Calculated properties

Within LAK on r²SCAN geometries, an O atom (bonded to 2 Ga and 2 Zn; 2.21 Å from the defect) at an O vacancy (charge +2; the missing O was bonded to 2 Ga and 2 Zn; nearest metals Ga at 2.1 Å, Ga at 2.3 Å, Zn at 2.4 Å, Zn at 2.7 Å and Ga at 3.6 Å) in amorphous Ga-Zn oxide (Ga:Zn = 2:1) (remark: such values missed their lab check; a learned potential made the glass) is found to have a C_Q(¹⁷O) of -3.34 MHz.
Within r²SCAN ΔSCF on r²SCAN+rVV10 geometries, an N atom (bonded to H and 2 C, and to Co of the surface) of intact adsorbed HNMe2 on clean Co(0001) (surface concentration Γ = 1.19 nm⁻²) (remark: its lab check passed, but had no case like this) is found to have an EB(N 1s) (EF = 0, calibrated to one experimental line) of 399.82 eV.
Mg on the Cu site at the (112)[1-10] symmetric tilt grain boundary in θ-CuAl2 (areal solute density 1/0.83 nm⁻²) was studied in DFT (PBEsol) (remark: not checked against measurements; the fracture surfaces are metastable), where its Δ(2γ_int) per solute atom in the Rice-Wang model, solute in the as-cleaved position (negative = embrittling) equals -0.61 eV.
Within PBEsol on HSE06 geometries, vanadium (V, which isn't a vacancy) on Ti's site in tetragonal SrTiO3 (space group I4/mcm) (charge -1, spin 1, about C1 symmetry, nucleus: Ti with 6 O at 1.84 to 2.04 Å, 3.85 Å from the atom with the most spin) (remark: hardly checked against measurements for such a metal; some of the distortion may be the host's own) is found to have a ⁴⁷Ti Fermi contact term a_iso of 2.12 MHz and an A_dip(⁴⁷Ti) (A∥ = A_iso + 2A_dip) of -0.29 MHz.
Ga silicate Si-O scission by F⁻(aq) (cluster model SiF3-OGa(OH)2(H2O)) (with 3 extra explicit water molecules and 1 M etchant, via an associative route other than the lowest route identified) was studied in LC-ωPBE-D3(BJ)/SMD//B3LYP-D4 (remark: this method missed its lab check; the metal has fewer neighbors than in many solids, so may react far more easily than its film; the metal may hold too few waters; forms with a further bridge, which can be much lower, were left out), where its Gibbs free energy barrier at 25 °C (largest rise from the reactants or any preceding minimum) equals 38.9 kJ/mol.
Within HSE06 (relaxed in HSE06), F on O's site in amorphous In-Ga-Zn oxide (In:Ga:Zn = 1:1:2) (remark: a learned potential made the glass; not checked against measurements) is found to have a standard deviation over sites of the Fermi level, counted upwards from the conduction band minimum, at which the ion takes two electrons and parts into a neutral O vacancy and a distant ion (charge +1) of 0.22 eV.
the product complex of the gas-phase ligand exchange Mo(CH2CHCH2)Cp(CO)2 + SiH2Cl2 → MoHCp(CO)2 + SiHCl2CH2CHCH2 (S = 0) was studied in ωB97X-D3(BJ), where its C-H Mayer bond index for the shorter of the additional bonds between the reactant fragments equals 0.13, its carbon–hydrogen interatomic distance (longer additional reactant–reactant bond) equals 1.93 Å, its Mayer bond order of the longer additional C-H bond between the two reactants equals 0.13 and its net charge of the first reactant fragment from Hirshfeld population analysis equals 0.17 e.
Within r2SCAN meta-GGA, Cl at an interstitial site in ZrB2 (zirconium diboride) (space group P6/mmm, No. 191) (lowest-energy site, Cl coordinated by 2 B) is found to have a Cl vibrational energy ħω (lowest of three modes, frozen host lattice) of 54 meV, a second-lowest of the three local vibrational mode energies of Cl (host atoms fixed) of 64 meV and a highest vibrational mode energy ħω of Cl (host atoms fixed) of 74 meV.
aqueous [Pb(H3SiO4)(OH)(H2O)2] (seesaw, singlet, ligand bound by 1 O, protonated at O ×3; ligand, in any protonation state: silicate) was studied in B3LYP-D4/C-PCM with no outer waters, where its highest vibrational wavenumber in the harmonic approximation equals 3832 cm^-1.
The removal of one surface atom as GeH2(g) on Ge(100)-(2×1) passivated with one H per dimer atom (two per dimer) at an adsorbed HF coverage of 0.8 per nm² (simulation cell with a 1.28 nm² cross-section parallel to the surface) was studied in HSE06//r²SCAN+rVV10 (remark: not checked against measurements; a rebuilt layer, which a real surface needn't reach; an upper bound), where its minimum removal energy over the sites sampled, any ligands coming from the surface equals 3.69 eV.
Within DD-PBE0 on HSE06 geometries, La at the Al position adjacent to Zr at the Al position in alpha-alumina (charge +2, spin 1/2, about C1 symmetry, nucleus: Al with 6 O at 1.78 to 2.03 Å, 1.97 Å from the atom with the most spin) (remark: the isotropic part lacks core polarization) is found to have an isotropic ²⁷Al HFCC of -14.4 MHz and an axial part b of the aluminum-27 hyperfine interaction (A∥ = A_iso + 2b) of 0.61 MHz.
Ce at the Al position in normal spinel magnesium aluminate (Δμ_Ce = 0 eV, Δμ_Al = 0 eV, relative to the elemental phases) was studied in r²SCAN with HSE06 band edges (remark: not converged with the cell's size; the defect may not keep this charge in a larger cell; not checked against measurements), where its E_f(q = -2, EF = E_VBM) equals 17.61 eV.
the gas-phase dissociative ionization e⁻ + SeCl(NEt2) → SeCl⁺ + NEt2 + 2 e⁻ was studied in ωB97M-V//ωB97X-D3(BJ) (remark: not checked against measurements), where its Eth (thermochemical, 0 K) equals 11.60 eV.
Si3Ge (P-4m2) with a substitutional Ti concentration of 7.5×10²⁰/cm³ (6.25% of Ge lattice sites) (ordered alloy phase, periodic dopants in the neutral charge state, undoped r2SCAN lattice vectors, spin-orbit effects omitted) was studied in TASK on r²SCAN geometries (remark: not checked against measurements), where its mean position above Ev of the Ti d level in the conduction band equals 1.51 eV, its energy above the valence band edge of the bottom of the conduction-band Ti d level equals 0.80 eV, its upper edge of the titanium d resonance in the conduction band with respect to the valence-band maximum equals 2.64 eV, its degree of filling of the Ti d-derived band lying in the conduction band equals 0.0 % and its degree of localisation on Ti of the Ti d level in the conduction band equals 55 %.
Within r²SCAN+rVV10//rev-vdW-DF2, the reaction Hf(MeCp)2(NH)* + H* → Hf(MeCp)(NH)* + MeCpH* on Hf/N-terminated HfN(100) (MeCpH: 1-methylcyclopentadiene) (remark: the same calculation in rev-vdW-DF2 missed its lab check; an adsorbate's ring lies on the surface, and has nearly left its metal; the barrier may be far too high, as the path may not begin at the reactant's lowest pose; only an estimate, as no saddle converged) is found to have an activation energy relative to the separately adsorbed reactants of 1.68 eV.
Within BEEF-vdW on rev-vdW-DF2 geometries, an ordered monolayer of the sulfonic acid C6H6O3S (R-SO3H → RSO3* + ½ H2, R = phenyl) on clean Al(111) (packing density 3.63 molecules/nm², 1 per supercell) (remark: not checked against measurements; a thicker slab binds a little more weakly) is found to have a grafting energy per molecule from the vapour onto the ungrafted surface (favourable when negative) of -2.04 eV.